r2SCAN+rVV10 run on amorphous Si3N4 with 4.3 NH2 and 4.3 NH per nm², carrying the product of Mo(C6H6)2 → Mo(C6H6)* + C6H6, reaction Mo(C6H6)* + H2 → MoH(C6H6·H)*, 1.16 nm² periodic slab model (remark: not checked against measurements; a lower path may exist; its edge-sharing tetrahedra may be unusually reactive; one patch of a glass that a learned potential made; the precursor's own reaction is doubtful; the slab has a lower form) finished: ΔE‡ relative to the separated reactants = 0.70 eV